Simulation summary

When gaseous TiCl(OMe)2 (name: chlorodimethoxotitanium) is calculated with binary-encounter-Bethe (BEB) theory on G0W0 levels//ωB97X-D3(BJ) (remark: not checked against measurements), the 8 eV total electron ionisation (EI) cross-section is 0.00287 Å², the 10 eV total electron ionisation (EI) cross-section is 0.112 Å², the 12 eV total electron ionisation (EI) cross-section is 0.616 Å², the 15 eV total electron ionisation (EI) cross-section is 2.52 Å², the 20 eV total electron ionisation (EI) cross-section is 6.10 Å² and the 30 eV total electron ionisation (EI) cross-section is 11.3 Å².

We ran rev-vdW-DF2 on Sb in place of one Si atom 2.1 Å below the Sc-terminated ScSi(010) surface (axes c < a < b) (remark: this method missed its lab check on pure metals; reference state: run without spin, though it may be magnetic) and found that its E$_{seg}$ (vs. equivalent site 5.4 Å deep, negative when this site is preferred) is -0.04 eV.